Computed values

formula	system	theory	remark	Cl 2p3/2 BE (vs. E_vac of the adsorbate-free surface, one-point calibration to experiment) [eV]
amorphous HfO2 with 6.7 OH per nm²	Cl atom (bonded to Ga, and to Hf of the surface) of intact adsorbed GaCl3, coverage 0.84 per nm²	PBEsol ΔSCF on r2SCAN+rVV10 geometries	its lab check passed, but had no case like this; one small patch, and a learned potential made the glass; a bond of the surface opens	203.65